First-principles data

Task: estimate the DFT-r2SCAN result for ordered Mg<sub>0.75</sub>Cd<sub>0.25</sub>S (space group P-43m).
Answer: magnetic moment 0.00 Bohr magnetons per atom

Task: estimate the DFT-r2SCAN result for AgHgSiF<sub>7</sub> (space group I2<sub>1</sub>2<sub>1</sub>2<sub>1</sub>).
Answer: magnetic moment 0.00 Bohr magnetons per atom

Q: What does DFT-r2SCAN give for Mn<sub>3</sub>Au (space group Fm-3m)?
A: The magnetic moment is 1.07 Bohr magnetons per atom.

Task: estimate the DFT-r2SCAN result for WIr<sub>2</sub>Be<sub>9</sub> (space group Pmmn).
Answer: magnetic moment 0.00 Bohr magnetons per atom

Task: estimate the r²SCAN+rVV10 result for GaS<sub>2</sub> (space group P2<sub>1</sub>/c).
Answer: magnetic moment 0.00 Bohr magnetons per atom

Q: What does r²SCAN+rVV10 give for AuNbSbTe<sub>4</sub> (space group R3m) (remark: the magnetic order is undecided)?
A: The magnetic moment is 0.00 Bohr magnetons per atom.

Q: What does r²SCAN+U give for Fe2GaIrO6 (space group Ibca)?
A: The magnetic moment is 0.00 Bohr magnetons per atom.

Task: estimate the r²SCANh result for niobium dioxide (space group P-1).
Answer: magnetic moment 0.00 Bohr magnetons per atom